compound; space group; case; method; remark; result
beta-Ga2O3; C2/m; C on O's site, on the O site with 3 Ga neighbours at a mean 1.91 Å, net spin 1 μB at charge +3 and 0 μB at charge +2, in a metastable form at charge +3; DD-r2SCAN; "it has rearranged away from the named sites; one charge is never the lowest (negative U); the host also self-traps holes; such barriers missed their lab check, and real ones can be far lower"; "classical hole trapping barrier from configuration-coordinate potential energy curves, defect charge +2 before capture 0.24 eV; nonradiative hole capture barrier in the Marcus approximation, charge state +2 before capture 0.14 eV"
gas-phase reaction Al(CH3)2Cp → Al(cyclo[CCHCHCHCH])(CH3) + CH4; -; -; PBE0-D3(BJ); the same calculation in ωB97M-V missed its lab check on main-group barriers; "enthalpy barrier at 298 K for one step 264.2 kJ/mol; entropy of activation at 298 K and 1 bar for a single step -19 J/(mol K)"
SiOCH model surface of methylated a-SiO2 (2.8 Si-CH3/nm², 1.4 OH/nm²); -; reaction OH* + EtOH → OEt* + H2O (EtOH = ethanol), 1.45 nm² periodic slab model; HSE06-D3(BJ)//r2SCAN+rVV10; "not checked against measurements; one patch of a glass that a learned potential made; the slab may have a lower form"; "reaction energy to the adsorbed products, relative to the separated reactants -0.52 eV; net reaction energy with reactants and products at infinite separation -0.20 eV; by-product desorption energy 0.31 eV"
clean (110)-oriented NiAl surface; -; Al atom (bonded to 3 C, and to 2 Ni and Al of the surface) of intact adsorbed AlEt3, adsorption density 1.08 nm⁻²; RPBE ΔSCF on r2SCAN+rVV10 geometries; not checked against measurements; core-level Al 2p3/2 binding-energy shift (relative to Al bonded to 3 C in gaseous AlEt3, after adding the adsorbate-free surface's work function) -1.87 eV
gas-phase reaction SnCl4 → SnCl3 + Cl; -; -; ωB97M(2)//PBE0-D3(BJ); -; bond dissociation enthalpy, ΔH_298 352.1 kJ/mol
Ru (ruthenium); P63/mmc; Cd_Ru at the (10-12) CTB; PBEsol on r2SCAN geometries; "not checked against measurements; the reference site may not be converged"; "segregation energy E_seg at the fault-plane site with the smaller atomic volume, negative if segregation is favourable 0.118 eV; E_seg at the most stable site near the fault, negative for binding -0.635 eV"
free-standing (0001) film of 8 cation layers cut from layered hexagonal (P63/mmc) AlN; -; orientation given in the axes of a 3.3 × 3.3 × 4.1 Å cell, both faces clean; one-shot HSE06 on r2SCAN+rVV10 orbitals and geometries; "not checked against measurements; the k-mesh can miss a band edge"; χ (bulk CBM, two-surface average) 0.84 eV
gas-phase dissociative ionization e⁻ + TiCl(NMe2)2 → TiCl(NMe2) + NMe2⁺ + 2 e⁻; -; -; ωB97M-V//ωB97X-D3(BJ); "not checked against measurements; a ground state's spin is unsure; the ion is taken intact, though it has a lower isomer"; 0 K thermochemical threshold energy 12.28 eV
aqueous-phase Ta–O bond scission via O-attack of NH2OH on the Ta2O5 model cluster TaO(OH)2-OTaO(OH)2; -; 1 M etchant, 3 more waters treated explicitly, bond from the metal to the incoming group forms first; r2SCAN-D4/SMD//B3LYP-D4; "this method missed its lab check; includes the metal's uptake of water; the metal may hold too few waters; forms with a further bridge, which can be much lower, were left out"; Gibbs energy ΔG of the post-reactive complex relative to the reactants at infinite separation (25 °C) -37.0 kJ/mol
reaction Ti(CH3NCH2)* → Ti* + CH3NCH2* on Si-terminated C54-TiSi2(111); -; -; harmonic transition-state theory on rev-vdW-DF2; "this method missed its lab check on barriers; the saddle has no imaginary mode on a rigid slab; an earlier saddle may be higher"; "log10(kf/s⁻¹) at 200 °C 2.6; log10(kf/s⁻¹) at 300 °C 4.2; log10(kf/s⁻¹) at 400 °C 5.4; log10(k_rev/s⁻¹) at 300 °C, per site at unit coverages 6.3"
zinc blende Ge0.5Si0.5; -; Ag incorporated on the Si sublattice (Ag_Si); DD-RSH-CAM; less sure for a partly filled d or f shell; "(+1/0) charge transition level above the VBM 0.27 eV; (+1/0) charge transition level below the CBM 0.74 eV; (0/-1) charge transition level above the VBM 0.63 eV; (0/-1) charge transition level below the CBM 0.38 eV"
loss of one Cl atom from adsorbed MoCl2 to the Mo(110) surface, leaving MoCl* and Cl*, at a nitrogen precoverage of 7.1 atoms per nm²; -; periodic surface cell of 1.12 square nanometres; rev-vdW-DF2; "the saddle has no imaginary mode on a rigid slab; the layer rearranges into a higher form than its reference, and a lower one may exist"; "TS Mo···Cl distance (bond cleavage) 2.78 Å; net charge on the adsorbate at the saddle point (Bader partitioning) 0.15 e; ZPVE correction to the forward barrier height -0.01 eV"
gas-phase dissociative ionization e⁻ + InMe3(py) → InMe3 + pyridine⁺ + 2 e⁻; -; py: pyridine; B2GP-PLYP-D3(BJ)//ωB97X-D3(BJ); not checked against measurements; 0 K thermochemical threshold energy 9.91 eV
bixbyite In2O3; Ia-3; Na on In's site, on the 24d site with 6 O neighbours at a mean 2.19 Å; HSE06 hybrid DFT; a charge may not be stable; highest stable defect charge state 2 e
amorphous Al2O3 film surface with an areal OH density of 7.2/nm²; -; "MoOF4 adsorbed on a full inhibitor layer of acetic acid (bound by AcOH + OH* → C2H3O2* + H2O; 5.4 per nm²), less one molecule per cell,, 1.11 nm² periodic slab, gas held at 10 Pa"; transition-state theory on optB88-vdW//r2SCAN+rVV10; "not checked against measurements; a better pose may have been missed; one patch of a glass that a learned potential made; the reference layer relaxed to a lower form; the slab has a lower form; with estimated vibrations"; log10(θ) at adsorption-desorption equilibrium for the intact molecule, 400 °C, reactions ignored -6.4
oxygen vacancy in amorphous InGaZnO4; -; electron chemical potential at the CBM, ½O2 as the reservoir; HSE06 hybrid DFT; "a learned potential made the glass; not checked against measurements"; root-mean-square deviation of the formation energy from its site average, charge +2 0.60 eV